BaLaCu₁₀ [#47] / DFT-PBEsol / incompressibility 97 GPa
Cs2SiS3 [C2/m] / DFT-r2SCAN / incompressibility 16 GPa
WMo₈ [#139] / DFT-r2SCAN / incompressibility 279 GPa
Ti₄TaIr [#12] / DFT-r2SCAN / incompressibility 163 GPa
Re₁₂Os₁₇ [#217] / DFT-r2SCAN / incompressibility 355 GPa
La₅B₂N₆ [#12] / r²SCAN+rVV10 / incompressibility 139 GPa
ScCoGe [#62] / DFT-r2SCAN / incompressibility 116 GPa
A-site-ordered perovskite LaCu₃Cr₄O₁₂ / r²SCAN+U / incompressibility 222 GPa
Zn₄BeS₅ [#119] / DFT-r2SCAN / incompressibility 82 GPa
Li₆MgAl₂ [#58] / DFT-r2SCAN / incompressibility 28 GPa
ScTa₄C₄ [#87] / DFT-r2SCAN / incompressibility 246 GPa
Na₂Pd₃Sn₅ [#62] / DFT-r2SCAN / incompressibility 70 GPa
B1 neodymium antimonide / r²SCAN+rVV10 / incompressibility 62 GPa
LiTbO₂ [#62] / DFT-r2SCAN / incompressibility 127 GPa
BaLa₂O₂ [#139] / DFT-PBEsol / incompressibility 22 GPa
CaGd2Te4 [C2/m] / r²SCAN+rVV10 / incompressibility 31 GPa
BaAlGeF [#129] / r²SCAN+rVV10 / incompressibility 56 GPa
Ba₂MnSi₂O₇ [#113] / r²SCAN+U / incompressibility 88 GPa
Cu₂₃Sn₆ [#225] / DFT-r2SCAN / incompressibility 107 GPa
LiFeGe2O6 [C2/c] / r²SCAN+U / incompressibility 92 GPa
Ti₂Ni₂In [#136] / DFT-r2SCAN / incompressibility 151 GPa
LiIO3 [P63] / DFT-r2SCAN / incompressibility 36 GPa [experiment: bulk modulus = 33.5 GPa]
1T-platinum(IV) sulfide / r²SCAN+D4 / incompressibility 47 GPa
C49 hafnium disilicide / r²SCAN+rVV10 / incompressibility 139 GPa